First-principles data

At the HSE06 level, Cs12Ag5BiCuV5Te24 (No. 22) shows a theoretical E_gap of 0.68 eV.
At the DD-RSH-CAM with spin-orbit coupling level, Mg3Hg4Cd8SnS16 (No. 6) shows a theoretical E_gap of 1.34 eV.
At the r²SCAN+rVV10 level, AgS2 (No. 14) shows a theoretical E_gap of 0.96 eV.
At the HSE06 level, V16Mo16O87Se (No. 8) shows a theoretical E_gap of 1.31 eV.
According to r2SCAN, MgGaAlSnN4 (No. 114) has a theoretical E_gap of 1.15 eV.
At the r²SCAN+U level, CuGa3V4O16 (No. 10) shows a theoretical E_gap of 1.22 eV.
At the HSE06 level, Ca6(BrO)2(O2)5 (No. 2) shows a theoretical E_gap of 3.26 eV.
At the r²SCAN+rVV10 level, BiNiFeSbS2 (No. 4) shows a theoretical E_gap of 0.00 eV.